Simulation summary

compound	symmetry	experimental value	method	result
Bi1 Cl6 Cs1 Na2	R3, #146	-	r2SCAN+rVV10 shifted to the HSE06 gap	refractive index at 589 nm (across c) 1.84; refractive index at 589 nm (along c) 1.83
Cu1 Na2 P1 S4	I-4, #82	-	r2SCAN shifted to the HSE06 gap	refractive index at 589 nm (across c) 2.35; refractive index at 589 nm (along c) 2.25
Hf1 Li2 Np1 O6	P2_1/c, #14	-	r2SCAN shifted to the HSE06 gap	refractive index at 589 nm (at 5° from a) 2.14; refractive index at 589 nm (nearly perpendicular to the ab plane) 2.15; refractive index at 589 nm (along b) 2.16
C4H5O3F3	P-1, #2	-	r2SCAN+rVV10 shifted to the HSE06 gap	refractive index at 589 nm (at 43° from b) 1.43; refractive index at 589 nm (at 13° from a) 1.51; refractive index at 589 nm (at 43° from c) 1.57
Ba3 O8 P2	P2_1/c, #14	Ba3 O8 P2 (R-3m): refractive index 1.514 (at 589 nm, least principal value)	r2SCAN shifted to the HSE06 gap	refractive index at 589 nm (at 46° from a) 1.58; refractive index at 589 nm (at 14° from c) 1.60; refractive index at 589 nm (along b) 1.61
C12H14ClN5O2S	P-1, #2	-	r2SCAN+rVV10 shifted to the HSE06 gap	refractive index at 589 nm (at 28° from a) 1.58; refractive index at 589 nm (at 22° from b) 1.81; refractive index at 589 nm (at 20° from c) 1.97
Br1 Se2 Tl5	I4/mcm, #140	-	r2SCAN shifted to the HSE06 gap with spin–orbit coupling	refractive index at 589 nm (across c) 4.44; refractive index at 589 nm (along c) 4.19
Mg(VO)2(PO4)2	C2/m	-	r2SCAN+U shifted to the HSE06 gap	refractive index at 589 nm (along b) 1.73; refractive index at 589 nm (nearly perpendicular to the ab plane) 1.75; refractive index at 589 nm (at 5° from a) 1.94
C18H14N4O2S	P-1	-	r2SCAN+rVV10 shifted to the HSE06 gap	refractive index at 589 nm (at 40° from b) 1.73; refractive index at 589 nm (at 43° from a) 2.10; refractive index at 589 nm (at 50° from c) 2.31
BaSm2PtO5	P4/mbm	-	r2SCAN shifted to the HSE06 gap	refractive index at 589 nm (across c) 2.26; refractive index at 589 nm (along c) 2.31
Cl8 Li1 Na1 Y2	Cmmm, #65	-	r2SCAN+rVV10 shifted to the HSE06 gap	refractive index at 589 nm (along a) 1.77; refractive index at 589 nm (along b) 1.71; refractive index at 589 nm (along c) 1.75
stannite-type Ag2FeSnS4	-	-	r2SCAN shifted to the HSE06 gap	refractive index at 589 nm (across c) 3.21; refractive index at 589 nm (along c) 2.89